Computed values

a single Ir adatom on monolayer h-BN under 3% of biaxial tension was studied in r²SCAN+rVV10 (remark: functionals disagree on its spin), where its nearest-neighbor B distance at the lowest-energy site equals 2.39 angstrom, its height h at the preferred adsorption site, above the top atom of the clean surface equals 1.87 angstrom, its Bader partial charge at the energetically preferred site equals -0.04 e and its adatom spin moment magnitude (Hirshfeld) at the preferred adsorption site equals 2.57 Bohr magnetons.